{"formula": "Ge-Sn bond-breaking step in wet etching of GeSn (modeled by the GeH3-SnH3 cluster) by liquid water", "case": "pure water, 3 explicit water molecules added, direct reaction, no adduct formed", "xc": "DLPNO-CCSD(T)/CBS//B3LYP-D4 plus ωB97M-V/SMD solvation", "remark": "this method missed its lab check", "Gibbs free energy of the reactant complex relative to the separated reactants at 25 °C [kJ/mol]": 22.5, "ΔG(INT) relative to isolated reactants (bond cleaved, new group on central atom, T = 25 °C) [kJ/mol]": 145.1, "free energy of the hydrogen-transfer transition state TS2 with respect to the isolated reactants at 25 °C [kJ/mol]": 148.9, "Gibbs free energy change from the separated reactants to the product complex at 25 °C [kJ/mol]": 56.9}
{"formula": "rutile TiO2", "sg": "No. 136", "case": "silver on the titanium site (Ag_Ti)", "xc": "r2SCAN with HSE06 band edges", "remark": "less sure for a partly filled d or f shell; the host's gap is unsure", "double acceptor level (2-/-) above E_v [eV]": 1.45, "double acceptor level (2-/-) below E_c [eV]": 1.93, "triple acceptor level (3-/2-) above E_v [eV]": 1.86, "triple acceptor level (3-/2-) below E_c [eV]": 1.52}
{"formula": "Cd single atom on pristine InSe monolayer, free-standing", "case": "where the atom settles on the sheet", "xc": "r2SCAN+rVV10", "remark": "this method missed its lab check", "perpendicular distance from the mid-plane of the sheet [angstrom]": 5.27}
{"formula": "Ga-Zn-O in the amorphous phase (Ga:Zn at. ratio 5:1)", "case": "O atom (bonded to 3 Ga; 3.75 Å from the defect) at interstitial H (charge +1; as a hydroxyl; nearest metals Ga at 2.5 Å, Zn at 2.6 Å, Ga at 2.8 Å, Ga at 3.4 Å and Zn at 3.5 Å)", "xc": "LAK on r2SCAN geometries", "remark": "such values missed their lab check; a learned potential made the glass; includes a lasting rearrangement of the glass", "NQCC C_Q for ¹⁷O [MHz]": 5.01}
{"formula": "hydroxylated α-Al2O3(0001), with 15.3 bridging OH per nm²", "case": "reaction O-H* + Ru(EtCp)(dmpd) → O-Ru(EtCp)* + Hdmpd (first ligand exchange; dmpd = 2,4-dimethylpentadienyl), 1.37 nm² cell", "xc": "r2SCAN+rVV10", "remark": "the saddle covers only part of the step", "ZPE correction to the activation barrier, relative to the adsorbed state [eV]": -0.06, "zero-point vibrational contribution to the energy of the activated complex, relative to the separated reactants [eV]": -0.05}
{"formula": "amorphous mixed oxide of indium, gallium and zinc in the atomic proportions 3:2:1", "case": "In atom (bonded to 5 O at 2.03 to 2.44 Å), melt-quench model no. 2, without defects", "xc": "HSE06 on r2SCAN geometries", "remark": "such values missed their lab check, which had only other elements; a learned potential made the glass", "C_Q (e²qQ/h) of ¹¹⁵In [MHz]": -285}
{"formula": "Ti/γ-TiAl(110) (Al termination)", "xc": "rev-vdW-DF2", "q_ads (Bader) [e]": 0.50, "work function change upon adsorption at one adsorbate per 1.37 nm² [eV]": -0.28, "wavenumber of the stiffest harmonic adsorbate mode [cm^-1]": 193}
{"formula": "a Ge dangling bond (backed by three O) near the interface of GeO2 on Ge(001)", "case": "3.7 Å into the amorphous GeO2 from interface 2, total charge 0, reaction: Ge• + HCl → Ge-Cl + H", "xc": "r2SCAN", "remark": "one path at one site in one model; the released atom ends up bonded, not free; an end point may not be fully relaxed; more than one step, with one saddle converged; not checked against measurements", "ΔE_TS vs. DB⁰ + HCl(g) [eV]": 1.10}
{"formula": "self-trapped hole center in the peroxide configuration (q = +2) in amorphous In-Ga-Zn oxide (4:1:1 cation ratio)", "case": "sites at the valence band top, averaged", "xc": "HSE06 (relaxed in HSE06)", "remark": "a learned potential made the glass; not checked against measurements, and a related check on crystals missed", "effective correlation energy U [eV]": -0.75}
{"formula": "reaction AlH2(Cp)* → AlH2* + (Cp)* on Al/Ni-terminated NiAl(110)", "xc": "harmonic transition-state theory on optB88-vdW//rev-vdW-DF2", "remark": "the same calculation in rev-vdW-DF2 missed its lab check on barriers; no saddle was found on the path", "log₁₀ of the forward rate constant k_f (s⁻¹) at 200 °C": 6.2, "log₁₀ of the forward rate constant k_f (s⁻¹) at 300 °C": 7.4, "log₁₀ of the forward rate constant k_f (s⁻¹) at 400 °C": 8.2, "log10 of the backward rate constant in site⁻¹ s⁻¹ at 300 °C and unit coverages": 11.2, "log10 of the fraction of gas-phase collisions with the surface that lead to reaction at 300 °C": 0.0}
{"formula": "gas-phase reaction Rh(MeCp)(chd) + H2 → RhH(chd) + MeCpH", "case": "chd: 1,3-cyclohexadiene", "xc": "ωB97M(2)//PBE0-D3(BJ)", "remark": "not checked against measurements", "enthalpy change of the reaction at 298 K [kJ/mol]": 273.7}
{"formula": "decomposition of surface-bound CH2 to surface-bound CH and hydrogen adatom on Ir(211)", "xc": "rev-vdW-DF2", "C–H distance in the transition state, breaking bond [angstrom]": 1.22, "modulus of the imaginary harmonic frequency of the transition structure on a rigid slab [cm^-1]": 172, "net QTAIM charge on the adsorbate in the transition state [e]": -0.27, "ΔE_ZPE‡ for the forward reaction [eV]": -0.09}
{"formula": "aqueous cleavage of the Si-O bond of Si(OH)3-OH by H2O2 (keeping its O-O bond)", "case": "3 additional explicit H₂O, etchant at 1 mol L⁻¹, associative reaction path", "xc": "ωB97M-V/SMD//B3LYP-D4", "remark": "this method missed its lab check", "Gibbs free energy of the reactant complex relative to the separated reactants at 25 °C [kJ/mol]": 18.0, "Gibbs free energy of the first intermediate (adduct) relative to the separated reactants at 25 °C [kJ/mol]": 77.3, "ΔG of the second intermediate vs. separated reactants (adduct, 25 °C) [kJ/mol]": 62.9, "Gibbs free energy change for forming the third intermediate (adduct) from the isolated reactants at 25 °C [kJ/mol]": 61.6, "Gibbs free energy of TS3 (Si-O bond cleavage) relative to the separated reactants at 25 °C [kJ/mol]": 64.2, "Gibbs free energy change from the separated reactants to the product complex at 25 °C [kJ/mol]": 29.8}
{"formula": "diamond-cubic Ge", "case": "bismuth on a lattice site (Bi_Ge), charge state +1, free-carrier scattering neglected, defect concentration 1 × 10²⁰ cm⁻³", "xc": "PBEsol (partly with r2SCAN force constants) + T-matrix and Boltzmann transport", "remark": "the same calculation in r2SCAN missed its lab check on dopants that give free carriers; the host's gap nearly or wholly closes in this functional", "κ_lat at room temperature with the defects modeled as pure mass disorder [W m-1 K-1]": 32.8, "lattice thermal conductivity κ_L at room temperature including only the force-constant perturbation of the defect [W m-1 K-1]": 43.6}
{"formula": "an isolated pair of neutral F and Tl atoms", "case": "lowest electronic state found, head-on collision, by centre-of-mass energy", "xc": "scalar-relativistic MP2", "remark": "not checked against measurements; lacks spin-orbit coupling, which matters here", "internuclear separation at closest approach for E = 1 eV [angstrom]": 1.534, "internuclear separation at closest approach for E = 3 eV [angstrom]": 1.487, "internuclear separation at closest approach for E = 10 eV [angstrom]": 1.375, "internuclear separation at closest approach for E = 30 eV [angstrom]": 1.208, "internuclear separation at closest approach for E = 100 eV [angstrom]": 0.969}
{"formula": "gas-phase ion-pair formation e⁻ + Ir(thd)(CO) → Ir(CO)⁻ + thd⁺ (rearranged) + e⁻", "case": "thd: 2,2,6,6-tetramethyl-3,5-heptanedionato", "xc": "ωB97M-V//ωB97X-D3(BJ)", "remark": "not checked against measurements", "thermodynamic threshold energy at 0 K [eV]": 8.78}